Simulation summary

We ran r²SCAN+rVV10 on ZnBeO2 in #33 and found that its DOS effective mass of electrons mde is 0.39 m_e, its valence-band DOS effective mass is 3.00 m_e, its smallest splitting between the lowest and next conduction bands near the conduction band minimum is 3.40 eV, its electron effective mass in the lightest direction is 0.37 m_e, its m*e along the heaviest axis is 0.43 m_e and its abs(Ec↑ − Ec↓) is 0.00 eV.
When Ca2Al2O5 in Ima2 is calculated with r²SCAN+rVV10, the DOS effective mass of electrons mde is 0.49 m_e, the valence-band DOS effective mass is 3.09 m_e, the smallest splitting between the lowest and next conduction bands near the conduction band minimum is 1.71 eV, the electron effective mass in the lightest direction is 0.48 m_e, the m*e along the heaviest axis is 0.53 m_e and the abs(Ec↑ − Ec↓) is 0.00 eV.
We ran r²SCAN on AgCuAl2O4 in P-6m2 and found that its DOS effective mass of electrons mde is 0.98 m_e, its valence-band DOS effective mass is 12.67 m_e, its smallest splitting between the lowest and next conduction bands near the conduction band minimum is 1.83 eV, its electron effective mass in the lightest direction is 0.47 m_e, its m*e along the heaviest axis is 1.53 m_e and its abs(Ec↑ − Ec↓) is 0.00 eV.
We ran r²SCAN on MgZnS2 in #115 and found that its DOS effective mass of electrons mde is 0.24 m_e, its valence-band DOS effective mass is 3.32 m_e, its smallest splitting between the lowest and next conduction bands near the conduction band minimum is 0.66 eV, its electron effective mass in the lightest direction is 0.24 m_e, its m*e along the heaviest axis is 0.26 m_e and its abs(Ec↑ − Ec↓) is 0.00 eV.
When CaSmAlO4 in #107 is calculated with r²SCAN+rVV10, the DOS effective mass of electrons mde is 0.56 m_e, the valence-band DOS effective mass is 3.24 m_e, the smallest splitting between the lowest and next conduction bands near the conduction band minimum is 1.83 eV, the electron effective mass in the lightest direction is 0.50 m_e, the m*e along the heaviest axis is 0.74 m_e and the abs(Ec↑ − Ec↓) is 0.00 eV.
When Tl2HgSiSe4 in I-42m is calculated with r²SCAN+rVV10, without spin-orbit coupling, at 300 K, the DOS effective mass of electrons mde is 0.53 m_e and the valence-band DOS effective mass is 1.28 m_e.
We ran r²SCAN+rVV10 on Dy3BiO3 in #12 and found that its DOS effective mass of electrons mde is 4.13 m_e, its valence-band DOS effective mass is 1.24 m_e, its smallest splitting between the lowest and next conduction bands near the conduction band minimum is 0.28 eV, its electron effective mass in the lightest direction is 1.14 m_e, its m*e along the heaviest axis is 4.96 m_e and its abs(Ec↑ − Ec↓) is 0.00 eV.
We ran r²SCAN+rVV10 on glaserite-type K3ScV2O8 and found that its DOS effective mass of electrons mde is 2.57 m_e, its valence-band DOS effective mass is 8.18 m_e, its smallest splitting between the lowest and next conduction bands near the conduction band minimum is 0.00 eV, its electron effective mass in the lightest direction is 1.29 m_e, its m*e along the heaviest axis is 3.29 m_e and its abs(Ec↑ − Ec↓) is 0.00 eV.
When AlAsO4 in #82 is calculated with r²SCAN+rVV10, the DOS effective mass of electrons mde is 0.54 m_e, the valence-band DOS effective mass is 24.77 m_e, the smallest splitting between the lowest and next conduction bands near the conduction band minimum is 3.78 eV, the electron effective mass in the lightest direction is 0.52 m_e, the m*e along the heaviest axis is 0.56 m_e and the abs(Ec↑ − Ec↓) is 0.00 eV.
We ran r²SCAN on Cu2CdSiSeS3 in Cm and found that its DOS effective mass of electrons mde is 0.20 m_e, its valence-band DOS effective mass is 2.00 m_e, its smallest splitting between the lowest and next conduction bands near the conduction band minimum is 0.85 eV, its electron effective mass in the lightest direction is 0.20 m_e, its m*e along the heaviest axis is 0.22 m_e and its abs(Ec↑ − Ec↓) is 0.00 eV.
We ran r²SCAN on Mg2Ge3O8 in #12 and found that its DOS effective mass of electrons mde is 0.35 m_e, its valence-band DOS effective mass is 11.08 m_e, its smallest splitting between the lowest and next conduction bands near the conduction band minimum is 3.01 eV, its electron effective mass in the lightest direction is 0.32 m_e, its m*e along the heaviest axis is 0.43 m_e and its abs(Ec↑ − Ec↓) is 0.00 eV.
We ran r²SCAN, without spin-orbit coupling, at 300 K on Ag24OS7F8 in #146 and found that its DOS effective mass of electrons mde is 0.38 m_e and its valence-band DOS effective mass is 3.90 m_e.